orthorhombic SrSbO2Br (#63) by r2SCAN shifted to the HSE06 gap -> direct absorption onset at α = 1 μm⁻¹ 4.69 eV, theoretical optical absorption onset relative to E_g 0.74 eV, direct absorption onset at α = 10 μm⁻¹ 5.14 eV, direct contribution to the absorption coefficient at 589 nm 0.00 per μm, limiting efficiency of a 0.5-micrometre-thick solar cell based on the direct absorption spectrum 0.0 %
CsCaCrF6 (Imma) by r2SCAN+U shifted to the HSE06 gap -> direct absorption onset at α = 1 μm⁻¹ 6.95 eV, theoretical optical absorption onset relative to E_g 1.54 eV, direct absorption onset at α = 10 μm⁻¹ 6.99 eV, direct contribution to the absorption coefficient at 589 nm 0.00 per μm, limiting efficiency of a 0.5-micrometre-thick solar cell based on the direct absorption spectrum 0.0 %
monoclinic KGeClF2 (#11) by r2SCAN shifted to the HSE06 gap -> direct absorption onset at α = 1 μm⁻¹ 4.71 eV, theoretical optical absorption onset relative to E_g 0.04 eV, direct absorption onset at α = 10 μm⁻¹ 4.75 eV, direct contribution to the absorption coefficient at 589 nm 0.00 per μm, limiting efficiency of a 0.5-micrometre-thick solar cell based on the direct absorption spectrum 0.0 %
monoclinic Sr2Bi2O5 (#14) by r2SCAN shifted to the HSE06 gap -> direct absorption onset at α = 1 μm⁻¹ 3.22 eV, theoretical optical absorption onset relative to E_g 0.13 eV, direct absorption onset at α = 10 μm⁻¹ 4.17 eV, direct contribution to the absorption coefficient at 589 nm 0.00 per μm, limiting efficiency of a 0.5-micrometre-thick solar cell based on the direct absorption spectrum 2.6 %
tetragonal ScTaVO6 (#102) by r2SCAN+U shifted to the HSE06 gap -> direct absorption onset at α = 1 μm⁻¹ 2.82 eV, theoretical optical absorption onset relative to E_g 0.04 eV, direct absorption onset at α = 10 μm⁻¹ 4.07 eV, direct contribution to the absorption coefficient at 589 nm 0.00 per μm, limiting efficiency of a 0.5-micrometre-thick solar cell based on the direct absorption spectrum 6.1 %
Li2S (Pnma) by r2SCAN shifted to the HSE06 gap -> direct absorption onset at α = 1 μm⁻¹ 5.38 eV, theoretical optical absorption onset relative to E_g 0.44 eV, direct absorption onset at α = 10 μm⁻¹ 5.74 eV, direct contribution to the absorption coefficient at 589 nm 0.00 per μm, limiting efficiency of a 0.5-micrometre-thick solar cell based on the direct absorption spectrum 0.0 %
orthorhombic BaMo2O5(SeO3)2 (#36) by r2SCAN shifted to the HSE06 gap -> direct absorption onset at α = 1 μm⁻¹ 4.04 eV, theoretical optical absorption onset relative to E_g 0.16 eV, direct absorption onset at α = 10 μm⁻¹ 4.33 eV, direct contribution to the absorption coefficient at 589 nm 0.00 per μm, limiting efficiency of a 0.5-micrometre-thick solar cell based on the direct absorption spectrum 0.0 %
monoclinic Na2Sn3Cl8 (#12) by r2SCAN+rVV10 shifted to the HSE06 gap -> direct absorption onset at α = 1 μm⁻¹ 3.66 eV, theoretical optical absorption onset relative to E_g 0.09 eV, direct absorption onset at α = 10 μm⁻¹ 4.37 eV, direct contribution to the absorption coefficient at 589 nm 0.00 per μm, limiting efficiency of a 0.5-micrometre-thick solar cell based on the direct absorption spectrum 0.7 %
tetragonal AlZrSbO6 (#102) by r2SCAN shifted to the HSE06 gap -> direct absorption onset at α = 1 μm⁻¹ 5.36 eV, theoretical optical absorption onset relative to E_g 0.96 eV, direct absorption onset at α = 10 μm⁻¹ 5.81 eV, direct contribution to the absorption coefficient at 589 nm 0.00 per μm, limiting efficiency of a 0.5-micrometre-thick solar cell based on the direct absorption spectrum 0.0 %
Ca3MgMnO6 (R-3c) by r2SCAN+U shifted to the HSE06 gap -> direct absorption onset at α = 1 μm⁻¹ 4.49 eV, theoretical optical absorption onset relative to E_g 0.11 eV, direct absorption onset at α = 10 μm⁻¹ 4.51 eV, direct contribution to the absorption coefficient at 589 nm 0.00 per μm, limiting efficiency of a 0.5-micrometre-thick solar cell based on the direct absorption spectrum 0.0 %
orthorhombic Rb2NaCaBr5 (#36) by r2SCAN+rVV10 shifted to the HSE06 gap -> direct absorption onset at α = 1 μm⁻¹ 5.43 eV, theoretical optical absorption onset relative to E_g 0.08 eV, direct absorption onset at α = 10 μm⁻¹ 6.35 eV, direct contribution to the absorption coefficient at 589 nm 0.00 per μm, limiting efficiency of a 0.5-micrometre-thick solar cell based on the direct absorption spectrum 0.0 %
monoclinic C16H8Br2O4 (#15) by r2SCAN+rVV10 shifted to the HSE06 gap -> direct absorption onset at α = 1 μm⁻¹ 4.36 eV, theoretical optical absorption onset relative to E_g 0.01 eV, direct absorption onset at α = 10 μm⁻¹ 4.69 eV, direct contribution to the absorption coefficient at 589 nm 0.00 per μm, limiting efficiency of a 0.5-micrometre-thick solar cell based on the direct absorption spectrum 0.0 %
monoclinic K5LiGe2O7 (#14) by r2SCAN shifted to the HSE06 gap -> direct absorption onset at α = 1 μm⁻¹ 5.35 eV, theoretical optical absorption onset relative to E_g 0.33 eV, direct absorption onset at α = 10 μm⁻¹ 6.01 eV, direct contribution to the absorption coefficient at 589 nm 0.00 per μm, limiting efficiency of a 0.5-micrometre-thick solar cell based on the direct absorption spectrum 0.0 %
monoclinic ZnInF5 (#15) by r2SCAN shifted to the HSE06 gap -> direct absorption onset at α = 1 μm⁻¹ 6.65 eV, theoretical optical absorption onset relative to E_g 1.00 eV, direct absorption onset at α = 10 μm⁻¹ 7.24 eV, direct contribution to the absorption coefficient at 589 nm 0.00 per μm, limiting efficiency of a 0.5-micrometre-thick solar cell based on the direct absorption spectrum 0.0 %
monoclinic GaCl4 (#12) by r2SCAN+rVV10 shifted to the HSE06 gap -> direct absorption onset at α = 1 μm⁻¹ 4.81 eV, theoretical optical absorption onset relative to E_g 0.37 eV, direct absorption onset at α = 10 μm⁻¹ 5.73 eV, direct contribution to the absorption coefficient at 589 nm 0.00 per μm, limiting efficiency of a 0.5-micrometre-thick solar cell based on the direct absorption spectrum 0.0 %
rhombohedral PrSI (#166) by r2SCAN+rVV10 shifted to the HSE06 gap (remark: 4f levels left out) -> direct absorption onset at α = 1 μm⁻¹ 3.61 eV, theoretical optical absorption onset relative to E_g 0.33 eV, direct absorption onset at α = 10 μm⁻¹ 4.15 eV, direct contribution to the absorption coefficient at 589 nm 0.00 per μm, limiting efficiency of a 0.5-micrometre-thick solar cell based on the direct absorption spectrum 0.7 %
monoclinic In2V3Cl8 (#12) by r2SCAN+U+rVV10 shifted to the HSE06 gap -> direct absorption onset at α = 1 μm⁻¹ 3.46 eV, theoretical optical absorption onset relative to E_g 0.21 eV, direct absorption onset at α = 10 μm⁻¹ 4.67 eV, direct contribution to the absorption coefficient at 589 nm 0.00 per μm, limiting efficiency of a 0.5-micrometre-thick solar cell based on the direct absorption spectrum 1.5 %
triclinic Gd2SiO4(CO3) (#2) by r2SCAN shifted to the HSE06 gap -> direct absorption onset at α = 1 μm⁻¹ 6.90 eV, theoretical optical absorption onset relative to E_g 0.13 eV, direct absorption onset at α = 10 μm⁻¹ 7.53 eV, direct contribution to the absorption coefficient at 589 nm 0.00 per μm, limiting efficiency of a 0.5-micrometre-thick solar cell based on the direct absorption spectrum 0.0 %
hexagonal CsSmS2 (#194) by r2SCAN+rVV10 shifted to the HSE06 gap (remark: 4f levels left out) -> direct absorption onset at α = 1 μm⁻¹ 3.57 eV, theoretical optical absorption onset relative to E_g 0.52 eV, direct absorption onset at α = 10 μm⁻¹ 3.76 eV, direct contribution to the absorption coefficient at 589 nm 0.00 per μm, limiting efficiency of a 0.5-micrometre-thick solar cell based on the direct absorption spectrum 0.8 %
triclinic C17H14FeO3 (#2) by r2SCAN+rVV10 shifted to the HSE06 gap -> direct absorption onset at α = 1 μm⁻¹ 3.30 eV, theoretical optical absorption onset relative to E_g 0.05 eV, direct absorption onset at α = 10 μm⁻¹ 3.36 eV, direct contribution to the absorption coefficient at 589 nm 0.00 per μm, limiting efficiency of a 0.5-micrometre-thick solar cell based on the direct absorption spectrum 2.0 %
triclinic CsGaUO2(PO4)2 (#2) by r2SCAN shifted to the HSE06 gap -> direct absorption onset at α = 1 μm⁻¹ 4.80 eV, theoretical optical absorption onset relative to E_g 0.19 eV, direct absorption onset at α = 10 μm⁻¹ 5.13 eV, direct contribution to the absorption coefficient at 589 nm 0.00 per μm, limiting efficiency of a 0.5-micrometre-thick solar cell based on the direct absorption spectrum 0.0 %
hexagonal MgAs2O6 (#193) by r2SCAN shifted to the HSE06 gap -> direct absorption onset at α = 1 μm⁻¹ 5.56 eV, theoretical optical absorption onset relative to E_g 0.42 eV, direct absorption onset at α = 10 μm⁻¹ 6.28 eV, direct contribution to the absorption coefficient at 589 nm 0.00 per μm, limiting efficiency of a 0.5-micrometre-thick solar cell based on the direct absorption spectrum 0.0 %
orthorhombic LiCuSbO4 (#74) by r2SCAN shifted to the HSE06 gap -> direct absorption onset at α = 1 μm⁻¹ 3.41 eV, theoretical optical absorption onset relative to E_g 0.06 eV, direct absorption onset at α = 10 μm⁻¹ 3.49 eV, direct contribution to the absorption coefficient at 589 nm 0.00 per μm, limiting efficiency of a 0.5-micrometre-thick solar cell based on the direct absorption spectrum 1.6 %
Rb3SmTb2S6 (C2/m) by r2SCAN+rVV10 shifted to the HSE06 gap (remark: 4f levels left out) -> direct absorption onset at α = 1 μm⁻¹ 3.76 eV, theoretical optical absorption onset relative to E_g 0.60 eV, direct absorption onset at α = 10 μm⁻¹ 3.84 eV, direct contribution to the absorption coefficient at 589 nm 0.00 per μm, limiting efficiency of a 0.5-micrometre-thick solar cell based on the direct absorption spectrum 0.3 %